Simulation summary

Formula & Space group & Case & Theory & Density of states within about 0.4 eV of the Fermi level [states/eV per atom] \\
\hline
NbW4CN4 & P3m1 & O substituting for N (site 2 of 4), 1 in 16 & r2SCAN+D3(BJ)-ATM & 0.298 \\